[PBE0-D3(BJ)/SMD//B3LYP-D4 with no outer waters] aqueous 1:1 reaction of [Ru(H2O)6]³⁺ with the H2P2O7²⁻ anion yielding [Ru(H2P2O7)(H2O)5]⁺ plus H2O, ligand, in any protonation state: pyrophosphate (remark: the same calculation in ωB97M-V/SMD missed its lab check; the method's mean absolute error on like measurements is 8.8 log units): binding constant expressed as log10 K at 25 °C = 21.7
[RPBE//rev-vdW-DF2] H loss from cyclo[C(CC)CCHCCHCH]* to the surface, giving cyclo[C(CC)CCCCHCH]* + H*, on Ru(10-11): barrier height from the adsorbed reactant to the transition state = 1.06 eV
[LAK on r2SCAN geometries] low-density non-crystalline InGaZnO4 (mass density 5.24 g/cm³), Ga atom (bonded to 4 O; 3.05 Å from the defect) at interstitial H (charge +1; as a hydroxyl; nearest metals In at 2.4 Å, In at 2.6 Å, Ga at 2.9 Å, Ga at 3.0 Å and Zn at 3.2 Å) (remark: such values missed their lab check; a learned potential made the glass): quadrupole interaction constant C_Q of the ⁷¹Ga nucleus = 11.7 MHz
[LAK + Boltzmann transport with a constant mean free path] PdBi (space group P2_1/c), r2SCAN structure, axes a < c < b (remark: not checked against measurements): Δρ⊥/ρ0 (orbital, averaged over three axes, Bλ = 100 T·nm) = 3.5 %, Δρ⊥/ρ0 (orbital, averaged over three axes, Bλ = 1000 T·nm) = 61 %, orbital contribution to the longitudinal magnetoresistance at Bλ = 100 T nm, averaged over x, y and z = 2.0 %, orbital contribution to the longitudinal magnetoresistance at Bλ = 1000 T nm, averaged over x, y and z = 33 %
[r2SCAN with semicore states] amorphous In-Ga-O with In:Ga = 2:1, Ga atom (bonded to 4 O at 1.81 to 1.89 Å), defect-free, quenched sample 2 (remark: such values missed their lab check; a learned potential made the glass): quadrupole interaction constant C_Q of the ⁷¹Ga nucleus = -17.9 MHz
[LAK on r2SCAN geometries] amorphous 4:1:1 indium-gallium-zinc oxide, In atom (bonded to 6 O at 2.07 to 2.38 Å), defect-free, quenched sample 3 (remark: such values missed their lab check, which had only other elements; a learned potential made the glass): C_Q(¹¹⁵In) = 203 MHz
[RPBE] Si substituting for Ni at the coincidence interface of NiAl(110) with bcc Ta(110), one solute atom per 0.70 nm², matched at 2:3 surface cells, rotated by 0°, Ta strained by 0.1% and 0.1% (remark: not checked against measurements; an idealized interface, with no sites tried inside the Ta; a lower, rearranged form isn't counted; the solute relaxes over 1 Å off that site): energy change on moving the solute from a substitutional site in bulk NiAl to the most stable segregation site = -1.19 eV
[HSE06-D3//r2SCAN+rVV10] GaCl3 on the wurtzite ZnO(10-10) facet, hydroxylated with 3.0 terminal and 3.0 bridging OH per nm² and carrying 3.0 H2O per nm², coverage 0.75 per nm², intact (remark: not checked against measurements; counts from the monomer, though the vapour can be largely dimers; a bond of the surface opens): Ead (negative values indicate attraction to the surface) = -2.15 eV
[B2GP-PLYP-D3(BJ)//ωB97X-D3(BJ)] gaseous MoOCl(NH2), name: amidochlorooxomolybdenum (remark: the singlet is spin-contaminated, so the true gap may differ much; a ground state's spin is unsure): E(singlet) − E(triplet) = 0.13 eV
[transition-state theory on RPBE//r2SCAN+rVV10] otherwise clean adatom-terminated Si(111)(2×2), reaction CH3* + H* → CH4(g) (recombinative desorption) at an adatom and the nearest rest atom (Si-CH3 and Ge-H), 1.54 nm² cell (remark: r2SCAN+rVV10 missed its lab check on barriers): log k (base 10, s⁻¹), 400 °C = -5.0, log k (base 10, s⁻¹), 600 °C = -0.2, log k (base 10, s⁻¹), 800 °C = 2.8, log k (base 10, s⁻¹), 1000 °C = 4.9
[binary-encounter-Bethe (BEB) theory on Hartree-Fock orbitals with an ωB97M-V threshold] gaseous ZrCl2I, name: dichloroiodozirconium (remark: not checked against measurements; Hartree-Fock's electronic state may differ from DFT's): electron-impact ionisation rate coefficient for Maxwellian electrons at kT = 2 eV = 5.7e-16 m³/s, electron-impact ionisation rate coefficient for Maxwellian electrons at kT = 3 eV = 4.2e-15 m³/s, electron-impact ionisation rate coefficient for Maxwellian electrons at kT = 5 eV = 2.5e-14 m³/s, electron-impact ionisation rate coefficient for Maxwellian electrons at kT = 10 eV = 1.2e-13 m³/s
[TASK on r2SCAN geometries] Si3Ge:C (P-4m2, [C] = 3.8×10²⁰ cm⁻³, 3.12% of Ge sites), ordered alloy, periodic array of neutral dopants, at the undoped r2SCAN lattice, no spin-orbit coupling (remark: not checked against measurements): ratio of doped to pristine conduction band velocity where EF would lie with one electron per dopant, corrected for the array's zone folding = 0.98, spectral weight of the unfolded conduction band at the level corresponding to one electron per dopant = 92 %, contribution of carbon orbitals to the conduction band at the hypothetical Fermi surface for one electron per dopant = 2.4 %, host CB weight on the substitution site before doping (at EF for one electron per dopant) = 1.3 %
[r2SCAN+rVV10] adsorbed Co monomer on Ta(110) stretched biaxially by 3% (remark: not checked against measurements; functionals disagree on its spin): adatom migration barrier for hopping in the most favorable direction = 0.552 eV
[rev-vdW-DF2//r2SCAN+rVV10] I-adsorbed NiSi(010) (0.9 atoms/nm² on the bare surface, Pnma setting with b shortest), 1.13 nm² cell (remark: the starting surface has a lower form): work function (WF) = 4.99 eV, change in work function from the unmodified surface = 0.12 eV
[HSE06 ΔSCF on r2SCAN+rVV10 geometries] bare Si(100), with buckled dimers (p(2×2)), N atom (in C2H6N; bonded to 2 C, and to Si of the surface) of the adsorbed product of the step SiMe3(NMe2) → SiMe3* + NMe2*, coverage 0.85 per nm² (remark: not checked against measurements; the product may have lower forms): N 1s CLS (reference: N bonded to 2 C and 1 Si in gaseous TMSDMA) = -0.70 eV
[BEEF-vdW on rev-vdW-DF2 geometries] bare W(110) substrate, ordered monolayer of the alkyne C14H26 (R-C≡CH → RCC* + ½ H2, R = dodecyl), 4.72 molecules per nm², 1 per cell (remark: not checked against measurements): average reaction energy per adsorbate (uncoated surface and gas as reference, negative = favourable) = -4.01 eV, work function of the unfunctionalized surface = 5.07 eV
[r2SCAN with semicore states] amorphous 3:1:2 indium-gallium-zinc oxide, O atom (bonded to 2 In and 2 Zn at 1.95 to 2.21 Å), defect-free, quenched sample 3 (remark: such values missed their lab check; a learned potential made the glass): C_Q(¹⁷O) = 0.77 MHz
[LAK on r2SCAN geometries] amorphous 1:1:2 indium-gallium-zinc oxide, O atom (bonded to 2 Ga and 1 Zn; 3.71 Å from the defect) at interstitial H (charge -1; as H on metal; nearest metals Zn at 1.7 Å, In at 1.9 Å, Zn at 3.2 Å, Ga at 3.3 Å and Ga at 3.3 Å) (remark: such values missed their lab check; a learned potential made the glass; usually not the lowest form at this charge): C_Q(¹⁷O) = 4.81 MHz
[r2SCAN+rVV10] monolayer MoS2 with 11.5 Cl per nm² adsorbed, 1.40 nm² cell (remark: a rebuilt layer, which a real surface needn't reach; from a provisional projection): average Mo-S back-bond ICOHP before surface modification (bonds that stay intact, surface Mo that receives 1 added Cl) = -3.46 eV, back-bond strength as mean ICOHP after modification, intact Mo–S bonds of surface Mo bonded to 1 added Cl = -3.64 eV
[LAK + Landauer transport] C at the Σ75 (3 -4 0)/(2 -11 10) 52.2° asymmetric GB in CsCl-type NiAl, lowest arrangement found, 3.25 solute atoms per nm² (remark: the same calculation in r2SCAN missed its lab check on pure metals' clean boundaries; the solute changed the boundary's structure; may not be converged): increase in resistance-area product over the clean boundary = 0.098 fΩ m², RA product = 0.876 fΩ m², mean electron reflectance with the (3 -4 0) grain as the incident side = 47.1 %, mean electron reflectance with the (2 -11 10) grain as the incident side = 47.7 %, Landauer–Büttiker conductance per unit area = 0.5415 ×10¹⁵ S/m²
[vdW-DF2] 2,2,6,6-tetramethyl-3,5-heptanedione (enol) adsorbed on bare Cu(111), coverage 0.67 per nm², intact (remark: the same calculation in r2SCAN+rVV10 missed its lab check): Ead (negative values indicate attraction to the surface) = -0.66 eV
[PBE0-D3(BJ)/SMD//B3LYP-D4] reaction NH2OH + GeH2(SiH3)2 → GeH2(ONH2)(SiH3) + SiH4 in aqueous solution, undissociated molecules at 1 mol/L in pure water, no explicit solvent (remark: checked against only a few measurements): reaction free energy at 25 °C = 20.2 kJ mol⁻¹
[PBE0-D3(BJ)/SMD//B3LYP-D4 with no outer waters] ligand-exchange equilibrium [TaO(OH)3(H2O)2] + CH2O2 ⇌ [Ta(CHO2)(OH)4(H2O)] + H2O in water, ligand, in any protonation state: formate (remark: not checked against measurements, and ωB97M-V/SMD's mean absolute error on binding constants is 8.1 log units): log K at 25 °C = 5.5
[ωB97M-V//ωB97X-D3(BJ)] gas-phase dissociative electron attachment e⁻ + SnMe2(NH2) → SnMe2 + NH2⁻ (remark: not checked against measurements): 0 K thermochemical limit for the reaction = 1.43 eV
[ωB97X-D3(BJ)] gaseous Rh(SiH3)(CO)4⁺, doublet, cation of: tetracarbonyl(silyl)rhodium: stockholder (Hirshfeld) charge on Rh = 0.30 e, q_Hirshfeld(SiH3) = 0.09 e, lowest net charge of one carbonyl ligand from Hirshfeld population analysis = 0.15 e, highest Hirshfeld charge on any carbonyl ligand = 0.16 e, net Hirshfeld spin population at the Rh site = 0.72, integrated Hirshfeld spin density on the silyl group = 0.04
[LC-ωPBE-D3(BJ)/SMD//B3LYP-D4] H2SO4-induced splitting of the Si–N bond in a water-solvated silicon nitride cluster (Si(NH2)3-NHSiH3), 3 further explicit waters, etchant at 1 mol/L, its parts already together, associative path (remark: this method missed its lab check; probably overstates the barrier, as another protonated group would leave first; ωB97M-V's Si-N barriers are far below those from measured etch rates): Gibbs free energy barrier at 25 °C (largest rise from the reactants or any preceding minimum) = 62.1 kJ mol⁻¹, log10 of the reaction rate per bond in 1/s from the Eyring equation at 25 °C with the preassociated etchant complex at 1 M = 1.9
[scalar-relativistic r2SCAN] single gas-phase pair of neutral C and N atoms, lowest electronic state found, head-on collision, by centre-of-mass energy (remark: not checked against measurements): r_min at 1000 eV = 0.2044 Å, r_min at 3000 eV = 0.1087 Å
[scalar-relativistic CCSD(T)] single gas-phase pair of neutral Ca and Rh atoms, lowest electronic state found, relative to the separate atoms (remark: not checked against measurements): interaction energy at a separation of 0.3 Å = 6277.9 eV, interaction energy at a separation of 0.35 Å = 4251.3 eV, interaction energy at a separation of 0.4 Å = 2959.5 eV, interaction energy at a separation of 0.45 Å = 2131.3 eV, interaction energy at a separation of 0.5 Å = 1573.5 eV, interaction energy at a separation of 0.6 Å = 907.2 eV
[r2SCAN meta-GGA] Sr-doped polar orthorhombic ZrO2 (Pca2₁) with Sr on 6.25% of cation sites, compensating vacancies on 3.12% of O sites, and the dopants filling adjacent cation planes normal to b in turn, stress-free, Zr30Sr2O62 cell, single domain, axis 1 the long one and 3 along the polarization as counted from fluorite (remark: not checked against measurements): stiffness tensor element c11 = 302 GPa, stiffness tensor element c22 = 339 GPa, stiffness tensor element c33 = 355 GPa, stiffness tensor element c23 = 117 GPa, stiffness tensor element c13 = 94 GPa, stiffness tensor element c12 = 119 GPa
[LAK on r2SCAN geometries] amorphous In-Ga-O with In:Ga = 1:1, Ga atom (bonded to 4 O; 3.14 Å from the defect) at an O vacancy (charge 0; the missing O was bonded to 2 In and 1 Ga; nearest metals Ga at 1.5 Å, In at 1.7 Å, In at 2.7 Å, Ga at 3.1 Å and Ga at 3.2 Å) (remark: such values missed their lab check; a learned potential made the glass): quadrupole interaction constant C_Q of the ⁷¹Ga nucleus = 11.5 MHz
[optB88-vdW//r2SCAN+rVV10] a-Si2N2O with NH2, OH and NH surface densities of 1.7, 3.4 and 3.4 nm⁻², tetrakis(dimethylamido)hafnium adsorbed, 1.18 nm² cell (remark: not checked against measurements; crowded by its periodic images; one patch of a glass that a learned potential made; the adsorbed molecule has a nearly broken bond; the slab has a lower form): energy of molecular adsorption, with negative values meaning bound = -1.45 eV
[r2SCAN meta-GGA] aluminium nitride (AlN), Be–vacancy defect pair (Be_{Al}–V_{Al}), net spin 0 μB at charge 0 and 1 μB at charge -1 (remark: the spin is unsure; may be a broken-symmetry spin state; such barriers missed their lab check, and real ones can be far lower): hole capture barrier Eb (classical, CCD, initial charge state q = -1) = 0.11 eV, ΔEb for h⁺ capture (Marcus), initial charge state -1 = 0.11 eV